Calculated properties

| formula | symmetry | case | theory | remark | result |
|---|---|---|---|---|---|
| Ru-Al compound RuAl | Pm-3m | atomic Cl_ads on the (110) face, bulk-terminated stepped (5 4 -1) surface, step edge along [1-11], terrace width 10.9 Å, one Cl per 10.3 Å of step length, step site coordinated to 1 Ru at the foot of the step, 1 Ru on the terrace and 1 Ru at the step edge | r²SCAN+rVV10 on rescaled PBEsol geometries | not checked against measurements; run without spin, though a magnetic state may lie lower | relative energy ΔE with respect to the most favorable terrace site -0.05 eV |
| amorphous In2O3 | - | In atom (bonded to 6 O at 2.12 to 2.33 Å), quenched, defect-free, sample ID 7 | HSE06 on r²SCAN geometries | such values missed their lab check, which had only other elements; a learned potential made the glass | QCC C_Q for In-115 -247 MHz |
| diffusion of the interstitial N along the coherent interface of C54 TiSi2(001) with O-terminated α-quartz SiO2(0001) | - | matched at 1:1 surface cells, rotated by 0.1°, SiO2 strained by -2.9% and -3.4%, with a the shortest axis and c the longest | RPBE | the same calculation in r2SCAN missed its lab check; an idealized interface | migration energy along [110] 2.16 eV; migration barrier in the plane, perpendicular to [110] 1.97 eV; minimum migration barrier over directions, relative to the bulk value 1.14 eV; migration barrier in the easiest direction minus the bulk's, plus the segregation energy -1.11 eV |
| As substituting for Si at the coincidence interface of Si-terminated NiSi2(111) with Si-terminated 3C-SiC(111) | - | most stable site, one solute atom per 1.13 nm², matched at 9:13 surface cells, rotated by 13.9°, SiC strained by 2.9% and 2.9% | r2SCAN | an idealized interface, with no sites tried inside the SiC | minimum As-Ni distance from the solute 2.34 Å; minimum As-Si distance from the solute 2.36 Å; Bader charge on the As solute atom -0.62 e; on-site moment of the As solute by Hirshfeld population analysis 0.00 Bohr magnetons; Voronoi atomic volume of segregated As 16.5 Å3 |
| free-standing (001)-cut slab of Pbca TiO2 (brookite) containing 6 layers of metal atoms | - | both surfaces with 1 × (2 Cl in place of one O) per 50 Å² cell each, indexed to a 9.2 Å × 5.4 Å × 5.1 Å cell | LDA on r²SCAN+rVV10 geometries | not checked against measurements; these methods wrongly put other TiO2 phases below rutile | energy of formation from bulk rutile (P42/mnm), free HCl and free H2O at 0 K 161.0 meV per cation; energy of the parent bulk crystal relative to bulk rutile (P42/mnm) -31.7 meV per cation |
| Ga3AlP4 | P-43m | B on Al's site, an ordered alloy | DD-RSH-CAM | - | stable dopant charge state q (the only one) 0.00 e |
| reaction Co(EtCp)2* → Co(cyclo[C(CHCH3)CHCHCHCH])(EtCp)* + H* on Si-terminated CoSi2(111) precovered with 4.7 I per nm² | - | 1.49 nm² surface supercell | rev-vdW-DF2 | this method missed its lab check on clean surfaces' barriers | E_TS relative to the gas-phase reactant -0.44 eV; transition-state destabilization relative to the clean surface, both energies referenced to the gas (positive = less stable) 0.11 eV |
| MgO | Fm-3m | Ti on Mg's site next to a vacancy of Mg, charge +2, spin 1, about C2v symmetry, nucleus: O with 5 Mg at 2.04 to 2.07 Å, 3.03 Å from the atom with the most spin, mean of 2 alike | r²SCAN on HSE06 geometries | HSE06, which gave the structure, may spread the hole too far; in a test radical the isotropic part was over 25% off the all-electron value | ¹⁷O Fermi contact term -11.0 MHz; anisotropic ¹⁷O hyperfine coupling constant b (A∥ = a + 2b) -12.0 MHz |